{"formula": "O vacancy with 2 added H atoms near the monoclinic HfO₂(001)/amorphous SiO₂ interface", "case": "interface 2, 0.5 Å deep in the monoclinic HfO₂", "xc": "r²SCAN", "remark": "one site in one model; the passivant doesn't stay bonded at the defect; a nearby site is lower; a lower state of another sort isn't counted; includes a wider rearrangement of the stack; the same calculation in HSE06 missed its lab check", "transition level above valence band of monoclinic HfO2 (+4/+2) [eV]": 1.41}